First-principles data

We ran hybrid DFT (HSE06) on a C vacancy with 3 N in place of 3 Si beside it near the interface of SiO2 on the polar faces of 4H-SiC (3.8 Å into the 4H-SiC from interface 1, the Si face, (0001), of 4H-SiC against SiO2) (remark: one site in one model; this method missed its lab check) and found that its isotropic C-13 hyperfine coupling of the atom with the largest spin density, charge state -2 is 249.8 MHz.